Calculations on the elementary step CH₃C(CH)CH* → CH₃C(C)CH* + H* on the N-terminated (10-11) surface of ε-phase TaN with rev-vdW-DF2 (remark: this method missed its lab check; the barrier may be far too high, as the path may not begin at the reactant's lowest pose) yield an activation barrier from the adsorbed reactant of 0.94 eV.
Calculations on the reaction (Cp)* → cyclo[CCHCHCHCH]* + H* on Si-terminated MnP-type RhSi(011) (axes b < a < c) with optB88-vdW//rev-vdW-DF2 (remark: the same calculation in rev-vdW-DF2 missed its lab check; the barrier may be too low, as DFT didn't follow the whole path) yield an activation barrier from the adsorbed reactant of 1.27 eV.
Calculations on the reaction Al(N(CH3)2)2(EtCp)* → Al(N(CH3)2)2* + (EtCp)* on Al/Co-terminated CoAl(110) with rev-vdW-DF2 (remark: this method missed its lab check) yield an activation barrier from the adsorbed reactant of 0.45 eV and an energy of the transition state relative to the gas-phase reactant of -2.96 eV.
With optB88-vdW//rev-vdW-DF2, we obtain for MoF₆* → MoF₅* + F* on Mo(111) (remark: the same calculation in rev-vdW-DF2 missed its lab check; the saddle is mainly another motion than the bond's breaking) an activation barrier from the adsorbed reactant of 0.06 eV and an energy of the transition state relative to the gas-phase reactant of -3.45 eV.
Calculations on the surface reaction cyclo[C(CH₂CH₃)(SiH)CHCHCHCH](ads) → cyclo[C(CH₂CH₃)(Si)CHCHCHCH](ads) + H(ads) on NiSi(111) with mixed Ni/Si termination with rev-vdW-DF2 (remark: this method missed its lab check; the surface itself rearranges) yield an activation barrier from the adsorbed reactant of 0.64 eV.
Calculations on the reaction SiCl₂OH* → SiCl₂* + OH* on Ru/Si-terminated CsCl-type RuSi(110) with r2SCAN+rVV10//rev-vdW-DF2 (remark: the same calculation in rev-vdW-DF2 missed its lab check) yield an activation barrier from the adsorbed reactant of 1.15 eV.
Calculations on breakdown of Ir(CH₂CCH₂)(CO)₃ already adsorbed on iridium (211) into Ir(CO)₃* and CH₂CCH₂* with RPBE//rev-vdW-DF2 yield an activation barrier from the adsorbed reactant of 0.37 eV.
With optB88-vdW//rev-vdW-DF2, we obtain for the cleavage of adsorbed N(CH₃)₂ into adsorbed CH₃NCH₂ and one H adatom on the Si-terminated (021) face of TiSi₂ in the C49 structure (lattice constants ordered a < c < b) (remark: the same calculation in rev-vdW-DF2 missed its lab check) an activation barrier from the adsorbed reactant of 1.43 eV.
Calculations on the reaction Mo(NH3)Cl* → Mo(HCl)(NH2)* on Mo/N-terminated β-Mo2N(001) with RPBE//rev-vdW-DF2 (remark: only an estimate, as no saddle converged) yield an activation barrier from the adsorbed reactant of 2.02 eV.
With r2SCAN+rVV10//rev-vdW-DF2, we obtain for Br transfer from adsorbed SiHBr to the Mo/Si-terminated tetragonal MoSi₂(110) surface to give SiH* and Br* (remark: the same calculation in rev-vdW-DF2 missed its lab check) an activation barrier from the adsorbed reactant of 0.36 eV.
With rev-vdW-DF2, we obtain for the decomposition of adsorbed SiIOC(CH₃)(CHC(CH₃)(O)) to adsorbed acetylacetonate and adsorbed SiI on the silicon-terminated (111) surface of NiSi₂ (acac: acetylacetonate) (remark: this method missed its lab check) an activation barrier from the adsorbed reactant of 1.23 eV.
With rev-vdW-DF2, we obtain for the reaction Ti(CH3CH(CH3)O)4(NH)* → Ti(CH3CH(CH3)O)3(NH)* + CH3CH(CH3)O* on N/Ti-terminated TiN(100) (remark: this method missed its lab check) an activation barrier from the adsorbed reactant of 0.99 eV.
Calculations on the reaction OH* → H* + O* on Ni-terminated δ-Ni2Si(100) (axes b < a < c) with r2SCAN+rVV10//rev-vdW-DF2 (remark: the same calculation in rev-vdW-DF2 missed its lab check) yield an activation barrier from the adsorbed reactant of 1.27 eV.
Calculations on the reaction Ru(chd)(CO)* → Ru(CO)* + chd* on Ru(0001) (chd: 1,3-cyclohexadiene) with RPBE//rev-vdW-DF2 (remark: close to its periodic image, so may depend on the cell's size; DFT didn't follow the whole path) yield an activation barrier from the adsorbed reactant of 0.84 eV.
With r2SCAN+rVV10//rev-vdW-DF2, we obtain for the reaction Ti(Cp)* → Ti(cyclo[CCHCHCHCH])* + H* on Al-terminated Al3Ti(110) (remark: the same calculation in rev-vdW-DF2 missed its lab check) an activation barrier from the adsorbed reactant of 1.96 eV.
With r2SCAN+rVV10//rev-vdW-DF2, we obtain for the reaction BHN(C(CH3)(NCH3))(CH3)* → BN(C(CH3)(NCH3))(CH3)* + H* on Cu(111) (remark: the same calculation in rev-vdW-DF2 missed its lab check) an activation barrier from the adsorbed reactant of 0.32 eV.
With r2SCAN+rVV10//rev-vdW-DF2, we obtain for CH₃N(CH₃)CH₂CHN(CH₃)CH₃* → CH₃N(CH₃)CH₂CH* + N(CH₃)₂* on Si-terminated CoSi₂(111) (remark: the same calculation in rev-vdW-DF2 missed its lab check) an activation barrier from the adsorbed reactant of 0.68 eV.
Calculations on breakdown of Al(C₂H₅)F₂ already adsorbed on Al/Ir-terminated IrAl(110) into AlF₂* and C₂H₅* with optB88-vdW//rev-vdW-DF2 (remark: the same calculation in rev-vdW-DF2 missed its lab check; the saddle has no imaginary mode on a rigid slab; an earlier saddle may be higher) yield an activation barrier from the adsorbed reactant of 0.33 eV and an energy of the transition state relative to the gas-phase reactant of -1.90 eV.
With RPBE//rev-vdW-DF2, we obtain for ScCl₃(ads) → ScCl₂(ads) + Cl(ads) on Al₃Sc(111) with mixed Al/Sc termination an activation barrier from the adsorbed reactant of 0.70 eV and an energy of the transition state relative to the gas-phase reactant of -1.12 eV.
Calculations on CH₂C(C)NH₂* → CHC(C)NH₂* + H* on Co(0001) with r2SCAN+rVV10//rev-vdW-DF2 (remark: the same calculation in rev-vdW-DF2 missed its lab check) yield an activation barrier from the adsorbed reactant of 0.70 eV.
With optB88-vdW//rev-vdW-DF2, we obtain for splitting of chemisorbed CH₃CH₂CH₂CH₃ into adsorbed CH₃CH₂CH₂CH₂ and a hydrogen adatom on Al-terminated RuAl(100) (remark: the same calculation in rev-vdW-DF2 missed its lab check) an activation barrier from the adsorbed reactant of 1.54 eV and an energy of the transition state relative to the gas-phase reactant of 1.08 eV.
Calculations on the reaction N2* → 2 N* on Al-terminated γ-TiAl(110) with rev-vdW-DF2 (remark: this method missed its lab check) yield an activation barrier from the adsorbed reactant of 0.34 eV and an energy of the transition state relative to the gas-phase reactant of -0.90 eV.
With RPBE//rev-vdW-DF2, we obtain for conversion of the ring species cyclo[CH(CH₂CH₃)CH₂CH₂CH₂CH₂]* to cyclo[C(CH₂CH₃)CH₂CH₂CH₂CH₂]* with release of H* onto Rh(211) (remark: the reactant is unbound in this method, so this means little) an activation barrier from the adsorbed reactant of 0.71 eV.
Calculations on dissociation of adsorbed SiCl₂F into adsorbed SiCl₂ and an adsorbed F atom on Si-terminated PtSi(011) (axes b < a < c) with RPBE//rev-vdW-DF2 yield an activation barrier from the adsorbed reactant of 0.93 eV.
With RPBE//rev-vdW-DF2, we obtain for splitting of chemisorbed MoOI₄ into adsorbed MoOI₃ and an iodine adatom on Si-terminated Mo₃Si(110) an activation barrier from the adsorbed reactant of 0.13 eV and an energy of the transition state relative to the gas-phase reactant of -2.08 eV.
With optB88-vdW//rev-vdW-DF2, we obtain for (CH₃)₃CNH* → (CH₃)₃CN* + H* on W(110) (remark: the same calculation in rev-vdW-DF2 missed its lab check) an activation barrier from the adsorbed reactant of 0.34 eV.
With r2SCAN+rVV10//rev-vdW-DF2, we obtain for the reaction CH3C(O)CHC(CH2)O* → CH3C(O)CHCCH2* + O* on Sc/Si-terminated ScSi(010) (axes c < a < b) (remark: the same calculation in rev-vdW-DF2 missed its lab check; the program warned about an electronic state) an activation barrier from the adsorbed reactant of 1.30 eV.
With r2SCAN+rVV10//rev-vdW-DF2, we obtain for CCCC(a) → CCC(a) + C(a), TaSi₂(10-12), Si termination (remark: the same calculation in rev-vdW-DF2 missed its lab check; the surface itself rearranges) an activation barrier from the adsorbed reactant of 1.78 eV.
Calculations on TiI₄(ads) → TiI₃(ads) + I(ads) on Ti₅Si₃(0001) with mixed Si/Ti termination with optB88-vdW//rev-vdW-DF2 (remark: the same calculation in rev-vdW-DF2 missed its lab check; its magnetic state may differ from rev-vdW-DF2's; the program warned about an electronic state; the barrier may be far too high, as the path may not begin at the reactant's lowest pose; it probably has a faster way to split) yield an activation barrier from the adsorbed reactant of 0.72 eV.
With optB88-vdW//rev-vdW-DF2, we obtain for the reaction CH3C(O)CHCCH2* → CH3CO* + CH2CCH* on Si-terminated IrSi(011) (axes b < a < c) (remark: the same calculation in rev-vdW-DF2 missed its lab check) an activation barrier from the adsorbed reactant of 1.00 eV and an energy of the transition state relative to the gas-phase reactant of -1.86 eV.
Calculations on the reaction Ta(CH3NCH2)* → Ta* + CH3NCH2* on Al-terminated Al3Ta(110) with rev-vdW-DF2 (remark: this method missed its lab check) yield an activation barrier from the adsorbed reactant of 1.60 eV.
With rev-vdW-DF2, we obtain for N(CH₃)₂* dissociation to CH₃NCH₂* + H* over Si-terminated HfSi(210) (lattice constants b < c < a) (remark: this method missed its lab check) an activation barrier from the adsorbed reactant of 0.87 eV.